{"compound": "F₆InLiW", "space_group": "C2/c, #15", "method": "r²SCAN+U shifted to the HSE06 gap", "n(0)": 1.69, "high-frequency dielectric constant ε_∞": 2.85, "index of refraction at 589 nm": 1.78, "double refraction at long wavelengths": 0.042, "Δn at 589 nm": 0.123, "energy at which direct absorption first reaches 1 per micrometre [eV]": 2.17}
{"compound": "Ca2CuIrO6", "space_group": "P-1", "method": "r²SCAN", "NN Cu–O separation [Å]": 1.90, "NN Ir–O separation [Å]": 1.92, "NN Ca–O separation [Å]": 2.30}
{"compound": "Cs3Li2Br3Cl2", "space_group": "I4/mmm", "method": "HSE", "calculated bandgap energy [eV]": 5.8}
{"compound": "Dy₃Ga₂Ni₆", "space_group": "Im3̄m, #229", "method": "r²SCAN", "reflectivity for light of wavelength 450 nm [%]": 51, "reflectivity for light of wavelength 550 nm [%]": 66, "reflectivity for light of wavelength 633 nm [%]": 70, "reflectivity for light of wavelength 650 nm [%]": 71}